Simulation summary

## Zn replacing one Rh atom at a depth of 0.5 Å in Si-terminated RhSi(011) (MnP structure), axes b < a < c
BEEF-vdW on rescaled rev-vdW-DF2 geometries results
remark: the same calculation in rev-vdW-DF2 missed its lab check on pure metals
substitution energy of Zn for Rh relative to bulk Zn and bulk Rh: 1.59 eV
segregation energy E_seg with respect to the same type of site at a depth of 3.3 Å (negative if this site is favoured): -0.33 eV

## F substituting for one W atom at a depth of 4.4 Å in W(110), F relaxes off the site
RPBE on rescaled rev-vdW-DF2 geometries results
remark: the same calculation in rev-vdW-DF2 missed its lab check on pure metals
E_sub (F from HF(g) − ½H₂(g), W to W(s)): 5.04 eV

## TaSi₂(10-12) slab with one Ge atom substituted at the Ta site 1.2 Å below its Si-terminated surface, Ge relaxes off the site
RPBE on rescaled rev-vdW-DF2 geometries results
remark: the same calculation in rev-vdW-DF2 missed its lab check on pure metals
substitution energy of Ge for Ta relative to bulk Ge and bulk Ta: 2.01 eV
segregation energy E_seg with respect to the same type of site at a depth of 4.2 Å (negative if this site is favoured): -2.29 eV

## Cl in place of one Ti atom 4.2 Å below the Si-terminated C49-TiSi2(021) surface, axes a < c < b, Cl relaxes off the site
rev-vdW-DF2 results
remark: this method missed its lab check on pure metals; the real surface would probably be partly covered by its own adatoms
E_sub (Cl from HCl(g) − ½H₂(g), Ti to Ti(s)): 6.04 eV

## Mo substituting for one Ti atom at a depth of 4.2 Å in Al-terminated γ-TiAl(110), indices of the four-atom cell
r2SCAN+rVV10 on rescaled rev-vdW-DF2 geometries results
remark: the same calculation in rev-vdW-DF2 missed its lab check on pure metals; the slab may have a lower magnetic state
substitution energy of Mo for Ti relative to bulk Mo and bulk Ti: 0.30 eV

## single Ge-for-Ta substitution 3.3 Å deep in the N-terminated ε-TaN(10-11) slab
BEEF-vdW on rescaled rev-vdW-DF2 geometries results
remark: the same calculation in rev-vdW-DF2 missed its lab check on pure metals
substitution energy of Ge for Ta relative to bulk Ge and bulk Ta: 3.93 eV

## Cu in place of one Mo atom 5.2 Å below the Mo(111) surface
rev-vdW-DF2 results
remark: this method missed its lab check on pure metals; run without spin, though it may be magnetic
substitution energy of Cu for Mo relative to bulk Cu and bulk Mo: 1.35 eV

## ZrSi₂(021) slab with one F atom substituted at the Zr site 1.1 Å below its Si-terminated surface, axes c < a < b, F relaxes off the site
BEEF-vdW on rescaled rev-vdW-DF2 geometries results
remark: the same calculation in rev-vdW-DF2 missed its lab check on pure metals; metastable, as the impurity lies over 1 eV lower away from the site
E_sub (F from HF(g) − ½H₂(g), Zr to Zr(s)): 4.30 eV
segregation energy E_seg with respect to the same type of site at a depth of 4.6 Å (negative if this site is favoured): -0.39 eV

## F in place of one Si atom 0.6 Å below the Ni-terminated δ-Ni2Si(100) surface, axes b < a < c, F relaxes off the site
r2SCAN+rVV10 on rescaled rev-vdW-DF2 geometries results
remark: the same calculation in rev-vdW-DF2 missed its lab check on pure metals; the clean slab may be magnetic
E_sub (F from HF(g) − ½H₂(g), Si to Si(s)): 1.83 eV

## substitutional Sb at a lattice site 0.7 Å below the stepped Ir(211) surface, Sb relaxes off the site
r2SCAN+rVV10 on rescaled rev-vdW-DF2 geometries results
remark: the same calculation in rev-vdW-DF2 missed its lab check on pure metals; metastable, as the impurity lies lower away from the site
ΔE for host + SbH₃(g) → host with Sb in place of one Ir + 3/2 H₂(g) + Ir(s): -2.67 eV
segregation energy E_seg with respect to the same type of site at a depth of 4.6 Å (negative if this site is favoured): -2.61 eV

## one Sb atom filling a single Al vacancy 4.4 Å beneath the Al/Ir-terminated (110) facet of IrAl
RPBE on rescaled rev-vdW-DF2 geometries results
remark: the same calculation in rev-vdW-DF2 missed its lab check on pure metals
ΔE for host + SbH₃(g) → host with Sb in place of one Al + 3/2 H₂(g) + Al(s): 2.71 eV

## Zn at an Ti site in a-Ti₄₂C₁₇N₄₁, mean over sites
PBEsol on r2SCAN geometries results
remark: not checked against measurements; a learned potential made the glass
substitution energy with bulk Zn and bulk Ti as reference states: 3.86 eV

## N in place of one Si atom 4.5 Å below the Si-terminated hexagonal MoSi2(10-11) surface, N relaxes off the site
rev-vdW-DF2 results
remark: this method missed its lab check on pure metals
ΔE for host + NH₃(g) → host with N in place of one Si + 3/2 H₂(g) + Si(s): 3.53 eV

## single Ta_Si defect 0.4 Å beneath the Si-terminated NbSi₂(10-12) surface
RPBE on rescaled rev-vdW-DF2 geometries results
remark: the same calculation in rev-vdW-DF2 missed its lab check on pure metals
substitution energy of Ta for Si relative to bulk Ta and bulk Si: 1.93 eV
segregation energy E_seg with respect to the same type of site at a depth of 4.1 Å (negative if this site is favoured): 0.15 eV

## Ni in place of one Sc atom 2.6 Å below the Al/Sc-terminated Al3Sc(111) surface
RPBE on rescaled rev-vdW-DF2 geometries results
remark: the same calculation in rev-vdW-DF2 missed its lab check on pure metals
substitutional defect formation energy E_f (μ_Ni from ferromagnetic bulk Ni, μ_Sc from bulk Sc): 1.34 eV
segregation energy E_seg with respect to the same type of site at a depth of 4.9 Å (negative if this site is favoured): -0.41 eV

## W-substituted CoSi₂(110) (one Co replaced in the terminating Co/Si plane)
r2SCAN+rVV10 on rescaled rev-vdW-DF2 geometries results
remark: the same calculation in rev-vdW-DF2 missed its lab check on pure metals
formation energy of substitutional W on the Co site, referenced to solid W and ferromagnetic solid Co: 1.86 eV